{"compound": "CsRbSnI2Br4", "space_group": "I-4m2, no. 119", "method": "DFT (PBEsol)", "crystallographic density Dx [g/cm^3]": 4.513, "mean nearest-neighbor separation [angstrom]": 2.958, "lattice constant a [angstrom]": 7.843, "c-axis lattice parameter [angstrom]": 10.89, "avg. NN distance (I) [angstrom]": 2.836, "avg. NN distance (Br) [angstrom]": 2.635}
{"compound": "La2TeSO2", "space_group": "Aem2, no. 39", "method": "DFT (PBE)", "crystallographic density Dx [g/cm^3]": 5.997, "mean nearest-neighbor separation [angstrom]": 2.437, "lattice constant a [angstrom]": 6.168, "cell parameter along the b axis [angstrom]": 13.79, "c-axis lattice parameter [angstrom]": 6.115, "avg. NN distance (S) [angstrom]": 2.473}
{"compound": "GaIn3O6", "space_group": "R3, no. 146", "method": "DFT (PBEsol)", "crystallographic density Dx [g/cm^3]": 7.092, "mean nearest-neighbor separation [angstrom]": 2.050, "lattice constant a [angstrom]": 5.393, "c-axis lattice parameter [angstrom]": 14.23, "mean In–neighbor distance (6 nearest neighbors) [angstrom]": 2.193}
{"compound": "Cd3HgTe3S", "space_group": "Cm, no. 8", "method": "DFT (PBEsol)", "crystallographic density Dx [g/cm^3]": 6.215, "mean nearest-neighbor separation [angstrom]": 2.677, "lattice constant a [angstrom]": 16.57, "cell parameter along the b axis [angstrom]": 4.485, "c-axis lattice parameter [angstrom]": 7.741, "lattice angle β of the conventional cell [degrees]": 117.8}
{"compound": "In4ScAlAs2N4", "space_group": "P3m1", "method": "DFT (PBEsol)", "crystallographic density Dx [g/cm^3]": 5.734, "mean nearest-neighbor separation [angstrom]": 2.210, "lattice constant a [angstrom]": 3.608, "c-axis lattice parameter [angstrom]": 18.93, "avg. NN distance (N) [angstrom]": 2.138, "avg. NN distance (As) [angstrom]": 2.529}
{"compound": "RbNa3", "space_group": "Fm-3m, no. 225", "method": "DFT (PBEsol)", "crystallographic density Dx [g/cm^3]": 1.362, "mean nearest-neighbor separation [angstrom]": 3.940, "lattice constant a [angstrom]": 9.099, "mean Rb–neighbor distance (8 nearest neighbors) [angstrom]": 3.940, "mean Na–neighbor distance (8 nearest neighbors) [angstrom]": 3.940}
{"compound": "HfZr3O8", "space_group": "P1", "method": "DFT (PBE)", "crystallographic density Dx [g/cm^3]": 6.723, "mean nearest-neighbor separation [angstrom]": 2.091, "lattice constant a [angstrom]": 5.179, "cell parameter along the b axis [angstrom]": 5.231, "c-axis lattice parameter [angstrom]": 5.365, "mean Hf–neighbor distance (7 nearest neighbors) [angstrom]": 2.157}
{"compound": "Ta4NbVN6", "space_group": "P3, no. 143", "method": "r2SCAN meta-GGA", "crystallographic density Dx [g/cm^3]": 11.88, "mean nearest-neighbor separation [angstrom]": 2.071, "lattice constant a [angstrom]": 5.174, "c-axis lattice parameter [angstrom]": 5.737, "mean Ta–neighbor distance (3 nearest neighbors) [angstrom]": 2.116, "mean Nb–neighbor distance (3 nearest neighbors) [angstrom]": 2.045}
{"compound": "In3AlAs4", "space_group": "Pm", "method": "DFT (PBEsol)", "crystallographic density Dx [g/cm^3]": 5.202, "mean nearest-neighbor separation [angstrom]": 2.555, "lattice constant a [angstrom]": 7.306, "cell parameter along the b axis [angstrom]": 4.224, "c-axis lattice parameter [angstrom]": 13.88, "lattice angle β of the conventional cell [degrees]": 90.02}
{"compound": "Si3Ge3N8", "space_group": "Pm, no. 6", "method": "DFT (PBE)", "crystallographic density Dx [g/cm^3]": 4.221, "mean nearest-neighbor separation [angstrom]": 1.772, "lattice constant a [angstrom]": 7.872, "cell parameter along the b axis [angstrom]": 3.017, "c-axis lattice parameter [angstrom]": 7.901, "lattice angle β of the conventional cell [degrees]": 119.7}
{"compound": "YTiCdSi2", "space_group": "P3m1, no. 156", "method": "DFT (PBEsol)", "crystallographic density Dx [g/cm^3]": 4.912, "mean nearest-neighbor separation [angstrom]": 2.629, "mean Ti–neighbor distance (7 nearest neighbors) [angstrom]": 2.761, "mean Cd–neighbor distance (7 nearest neighbors) [angstrom]": 2.762}
{"compound": "Li4Ge2Se5S", "space_group": "P1", "method": "DFT (PBE)", "crystallographic density Dx [g/cm^3]": 3.498, "mean nearest-neighbor separation [angstrom]": 2.409, "lattice constant a [angstrom]": 6.731, "cell parameter along the b axis [angstrom]": 6.912, "c-axis lattice parameter [angstrom]": 7.195, "mean S–neighbor distance (4 nearest neighbors) [angstrom]": 2.487}
{"compound": "Ga4P3N", "space_group": "P-43m, no. 215", "method": "DFT (PBE)", "crystallographic density Dx [g/cm^3]": 4.376, "mean nearest-neighbor separation [angstrom]": 2.185, "lattice constant a [angstrom]": 5.271, "mean N–neighbor distance (4 nearest neighbors) [angstrom]": 2.082, "mean P–neighbor distance (4 nearest neighbors) [angstrom]": 2.357}
{"compound": "Cu3Al", "space_group": "Pmmn, no. 59", "method": "DFT (PBE)", "crystallographic density Dx [g/cm^3]": 7.227, "mean nearest-neighbor separation [angstrom]": 2.583, "lattice constant a [angstrom]": 4.227, "cell parameter along the b axis [angstrom]": 5.178, "c-axis lattice parameter [angstrom]": 4.569, "mean Al–neighbor distance (12 nearest neighbors) [angstrom]": 2.606}
{"compound": "InGa4P2Sb3", "space_group": "Imm2, no. 44", "method": "r2SCAN meta-GGA", "crystallographic density Dx [g/cm^3]": 5.192, "mean nearest-neighbor separation [angstrom]": 2.481, "lattice constant a [angstrom]": 4.195, "cell parameter along the b axis [angstrom]": 21.05, "c-axis lattice parameter [angstrom]": 5.948, "mean In–neighbor distance (4 nearest neighbors) [angstrom]": 2.671}
{"compound": "BaSrTiSnO6", "space_group": "Pmmm, no. 47", "method": "DFT-LDA", "crystallographic density Dx [g/cm^3]": 6.443, "mean nearest-neighbor separation [angstrom]": 2.126, "lattice constant a [angstrom]": 3.981, "cell parameter along the b axis [angstrom]": 5.607, "c-axis lattice parameter [angstrom]": 5.629, "mean Ti–neighbor distance (6 nearest neighbors) [angstrom]": 1.956}
{"compound": "SnHf2SiO8", "space_group": "P2, no. 3", "method": "DFT (PBE)", "crystallographic density Dx [g/cm^3]": 7.850, "mean nearest-neighbor separation [angstrom]": 1.917, "lattice constant a [angstrom]": 4.714, "cell parameter along the b axis [angstrom]": 5.577, "c-axis lattice parameter [angstrom]": 5.090, "lattice angle β of the conventional cell [degrees]": 92.82}
{"compound": "SnPb5Cd2Se2Te6", "space_group": "Fmmm, no. 69", "method": "DFT (PBEsol)", "crystallographic density Dx [g/cm^3]": 7.946, "mean nearest-neighbor separation [angstrom]": 3.050, "lattice constant a [angstrom]": 8.801, "cell parameter along the b axis [angstrom]": 12.52, "c-axis lattice parameter [angstrom]": 17.48, "mean Pb–neighbor distance (6 nearest neighbors) [angstrom]": 3.131}
{"compound": "In2AlGaO6", "space_group": "R3, no. 146", "method": "DFT (PBEsol)", "crystallographic density Dx [g/cm^3]": 6.587, "mean nearest-neighbor separation [angstrom]": 1.958, "lattice constant a [angstrom]": 5.209, "c-axis lattice parameter [angstrom]": 13.59, "mean Ga–neighbor distance (6 nearest neighbors) [angstrom]": 2.021, "mean Al–neighbor distance (6 nearest neighbors) [angstrom]": 1.943}
{"compound": "Zr3GeSi2N8", "space_group": "Pm, no. 6", "method": "DFT (PBEsol)", "crystallographic density Dx [g/cm^3]": 4.491, "mean nearest-neighbor separation [angstrom]": 1.852, "lattice constant a [angstrom]": 8.105, "cell parameter along the b axis [angstrom]": 3.181, "c-axis lattice parameter [angstrom]": 8.269, "lattice angle β of the conventional cell [degrees]": 116.8}
{"compound": "Ag2BrCl", "space_group": "P-4m2", "method": "r2SCAN meta-GGA", "crystallographic density Dx [g/cm^3]": 4.809, "mean nearest-neighbor separation [angstrom]": 2.623, "mean Br–neighbor distance (4 nearest neighbors) [angstrom]": 2.701, "mean Cl–neighbor distance (4 nearest neighbors) [angstrom]": 2.598}
{"compound": "GaIn2H9", "space_group": "P-3m1, no. 164", "method": "DFT (PBE)", "crystallographic density Dx [g/cm^3]": 3.247, "lattice constant a [angstrom]": 5.293, "c-axis lattice parameter [angstrom]": 6.502, "mean In–neighbor distance (6 nearest neighbors) [angstrom]": 1.919}
{"compound": "PbSiGe10", "space_group": "P1, no. 1", "method": "DFT (PBEsol)", "crystallographic density Dx [g/cm^3]": 6.292, "mean nearest-neighbor separation [angstrom]": 2.494, "lattice constant a [angstrom]": 5.962, "cell parameter along the b axis [angstrom]": 6.005, "c-axis lattice parameter [angstrom]": 7.088, "mean Pb–neighbor distance (4 nearest neighbors) [angstrom]": 2.760}
{"compound": "HfZr5N8", "space_group": "I-4, no. 82", "method": "DFT (PBEsol)", "crystallographic density Dx [g/cm^3]": 5.715, "mean nearest-neighbor separation [angstrom]": 2.054, "lattice constant a [angstrom]": 7.601, "c-axis lattice parameter [angstrom]": 7.511, "mean Hf–neighbor distance (4 nearest neighbors) [angstrom]": 2.045, "mean Zr–neighbor distance (4 nearest neighbors) [angstrom]": 2.063}